First-principles data

rev-vdW-DF2//r2SCAN+rVV10 gives Si2H6 adsorbed on α-quartz SiO2(0001) with 9.7 geminal silanols per nm² (coverage 0.70 per nm², intact) (remark: the same calculation in r2SCAN+rVV10 missed its lab check) an adsorption energy (negative if bound) of -0.27 eV.